Simulation summary

[ωB97M-V//ωB97X-D3(BJ)] the gas-phase dissociative ionization e⁻ + ZnHPh → ZnH + Ph⁺ + 2 e⁻ (remark: not checked against measurements): reaction threshold energy from thermochemistry at 0 K = 11.61 eV
[PBE0-D3(BJ)//ωB97X-D3(BJ)] gas-phase dissociative electron attachment e⁻ + i-C4H10 → iBu + H⁻, parent molecule: isobutane (remark: not checked against measurements): reaction threshold energy from thermochemistry at 0 K = 3.57 eV
[r2SCAN-D4//ωB97X-D3(BJ)] ion-pair production in the gas phase (e + GeClI2 → GeI2⁺ + Cl⁻ + e) (remark: not checked against measurements): reaction threshold energy from thermochemistry at 0 K = 7.62 eV
[DFT-HSE06] InGaZnO4 (P2/m), Ir on Ga's site, with its cations ordered, in its lowest form at each charge (remark: the supercell may bias an open shell's anisotropy; not checked against measurements): lowest eigenvalue of the elastic dipole tensor in charge state 0 (positive for lattice expansion) = 4.4 eV, intermediate eigenvalue of the elastic dipole tensor in charge state 0 (positive for lattice expansion) = 6.0 eV, elastic dipole tensor, max. principal value (q = 0, > 0 for expansion) = 9.6 eV
[detailed balance with unit sticking on r2SCAN+rVV10//rev-vdW-DF2] cyclo[CH(CH3)CH2CH2CH2CH2] adsorbed on Sc/Si-terminated ScSi(010) (axes c < a < b) (remark: the same calculation in rev-vdW-DF2 missed its lab check on binding energies): log10(kd/s⁻¹) for desorption at 200 °C = 10.1, log10(kd/s⁻¹) for desorption at 300 °C = 11.3, log10(kd/s⁻¹) for desorption at 400 °C = 12.1
[PBE0-D3(BJ)//ωB97X-D3(BJ)] reaction ZrHF2(g) + e⁻ → ZrHF⁻(g) + F(g) (remark: not checked against measurements): reaction threshold energy from thermochemistry at 0 K = 6.02 eV
[B2GP-PLYP-D3(BJ)//ωB97X-D3(BJ)] gas-phase dissociation EtCOOH → CH2C(O)OH + CH3, parent molecule: propionic acid (remark: not checked against measurements): dissociation energy at 0 K = 3.59 eV
[r2SCAN+rVV10] P21/c Hf0.5Zr0.5O2, in-plane cell vectors of the polar phase's (001) plane scaled by +2% biaxial strain, own orientation of lowest energy, one special quasi-random Hf16Zr16O64 cell: mean Z* of Hf = 5.18 e, mean Z* of Zr = 5.26 e, mean Z* of O = -2.61 e